First-principles data

Crystal  Case  Theory  Remark  Result
a-In–Ga–Zn–O with cation ratio In:Ga:Zn = 1:1:2  Ga atom (bonded to 4 O; 2.70 Å from the defect) at an O vacancy holding two H (charge 0; as two H on metals; the missing O was bonded to 1 In, 1 Ga and 2 Zn; nearest metals In at 1.9 Å, Zn at 2.4 Å, Zn at 2.4 Å, Ga at 2.7 Å and Zn at 3.4 Å)  r2SCAN meta-GGA  such values missed their lab check; a learned potential made the glass; includes a lasting rearrangement of the glass  quadrupole coupling C_Q of ⁷¹Ga 22.1 MHz; field-gradient asymmetry η 0.55
a-In–Ga–Zn–O with cation ratio In:Ga:Zn = 1:2:1  Ga atom (bonded to 4 O at 1.81 to 1.92 Å) (the 2nd highest in coupling of 3 such), defect-free, melt-quenched sample 2  r²SCAN with semicore states  such values missed their lab check; a learned potential made the glass  quadrupole coupling C_Q of ⁷¹Ga 17.9 MHz
amorphous In-Ga-Zn oxide (In:Ga:Zn = 3:1:1)  Ga atom (bonded to 5 O; 3.92 Å from the defect) at an O vacancy (charge 0; the missing O was bonded to 2 In and 1 Zn; nearest metals In at 1.7 Å, Zn at 1.8 Å, In at 1.9 Å, In at 3.3 Å and Zn at 3.3 Å)  HSE06 on r²SCAN geometries  such values missed their lab check; a learned potential made the glass; it may ionize in a larger cell; includes a lasting rearrangement of the glass  quadrupole coupling C_Q of ⁷¹Ga 15.9 MHz
amorphous In-Ga-Zn oxide (In:Ga:Zn = 3:2:1)  Ga atom (bonded to 5 O; 3.98 Å from the defect) at interstitial H (charge +1; as a hydroxyl; nearest metals In at 2.4 Å, In at 2.6 Å, Ga at 2.6 Å, Ga at 2.6 Å and Zn at 2.7 Å)  HSE06 on r²SCAN geometries  such values missed their lab check; a learned potential made the glass  quadrupole coupling C_Q of ⁷¹Ga 21.5 MHz
Ga2O3 in the amorphous phase  Ga atom (bonded to 4 O at 1.83 to 1.87 Å) (the highest in coupling of 3 such), defect-free, melt-quenched sample 1  LAK on r²SCAN geometries  such values missed their lab check; a learned potential made the glass  quadrupole coupling C_Q of ⁷¹Ga -13.0 MHz
a-In–Ga–Zn–O with cation ratio In:Ga:Zn = 2:3:1  Ga atom (bonded to 4 O; 3.74 Å from the defect) at an O vacancy holding one H (charge -1; as H on metal; the missing O was bonded to 2 In and 1 Ga; nearest metals Ga at 1.8 Å, In at 2.2 Å, In at 2.2 Å, Ga at 3.4 Å and In at 3.5 Å)  HSE06 on r²SCAN geometries  such values missed their lab check; a learned potential made the glass; it may ionize in a larger cell; metals trap two of the electrons, and in HSE06 such forms are almost never as stable as charge +1; includes a lasting rearrangement of the glass; the sign means little, as η is near 1  quadrupole coupling C_Q of ⁷¹Ga 9.2 MHz
InGaZnO4 in the amorphous phase  Ga atom (bonded to 5 O; 3.64 Å from the defect) at an O vacancy holding one H (charge +1; as H on metal; the missing O was bonded to 1 In, 1 Ga and 1 Zn; nearest metals Ga at 1.8 Å, Zn at 2.1 Å, In at 2.4 Å, Zn at 3.0 Å and Ga at 3.5 Å)  LAK on r²SCAN geometries  such values missed their lab check; a learned potential made the glass; includes a lasting rearrangement of the glass  quadrupole coupling C_Q of ⁷¹Ga -13.5 MHz
amorphous In-Ga mixed oxide with a molar In-to-Ga ratio of 2:1  Ga atom (bonded to 5 O; to 4 O without the defect; 3.87 Å from the defect) at interstitial H (charge -1; as H on metal; nearest metals In at 1.8 Å, In at 2.2 Å, Ga at 2.3 Å, In at 2.6 Å and Ga at 3.5 Å)  LAK on r²SCAN geometries  such values missed their lab check; a learned potential made the glass; usually not the lowest form at this charge  quadrupole coupling C_Q of ⁷¹Ga 27.6 MHz